Calculated properties

Calculations on Zr₂PbSi₃ [Pmmn, #59] with r2SCAN yield a bulk modulus of 106 GPa. Calculations on BaPd₂Ga [Pmmn, #59] with r2SCAN yield a phonon-limited resistivity at 300 K along the best direction in r2SCAN, with any correction for spin-orbit coupling of 10.82 μΩ cm.